Calculated properties

Compound	System	Theory	d(Rh–Cl) for the bond broken by the reaction [Å]	Mayer bond order of the reaction's scissile Rh–Cl bond	d(Si–F) for the bond broken by the reaction [Å]	Mayer bond order of the reaction's scissile Si–F bond	r_Rh–F (bond formed during the reaction) [Å]	Rhodium-fluorine bond order from Mayer analysis for the bond that the reaction forms
TS for the homogeneous vapor-phase exchange of ligands that converts RhCl(CO)2 and SiF4 into RhF(CO)2 and SiClF3	S = 0 pathway, step 1 of 2	ωB97X-D3(BJ)	2.33	0.54	1.73	0.76	2.09	0.22